Compound	Space group	System	Method	Result
ScSbSeTe2	C2/m	sheet, 2 layers	r2SCAN+D3(BJ)	ionization potential 5.38 eV
BaScP	P4/nmm	-	GGA-PBEsol	lowest q = 0 optical phonon frequency ν_opt (minus sign if imaginary) 52.68 cm-1
SrNi4O8	R-3m	-	r²SCAN	density of states within about 0.4 eV of the Fermi energy 0.354 states/eV per atom; near-EF spin polarization 12.97 %; maximum site-projected spin moment 1.671 μB
Ca2NiC2	P-3m1	-	TASK	density of states within about 0.4 eV of the Fermi energy 0.394 states/eV per atom
Si7C	Cm	B(C) (site 1 of 2), doped with 25% boron	MGGAC	density of states within about 0.4 eV of the Fermi energy 0.104 states/eV per atom
Sc6ZrS8	Fm-3m	-	HSE	density of states within about 0.4 eV of the Fermi energy 0.403 states/eV per atom
Sc2NO	C2/c	-	HSE	theoretical band gap Eg 0.00 eV
Sc2Ru3Co	R-3m	V(Co)⁰, supercell of 24 atoms	GGA-PBEsol	density of states within about 0.4 eV of the Fermi energy 1.005 states/eV per atom; total spin magnetic moment of the cell 0.000 μB; maximum site-projected spin moment 0.000 μB